Computed values

* cubic Ge7C (P-43m), biaxially strained by +1.6% in the (111) plane: GFN1-xTB (tight binding) calculated electronic band gap 0.00 eV
* tetragonal Ta3Cr5 (P4/mmm): DFT (PBEsol) calculated electronic band gap 0.00 eV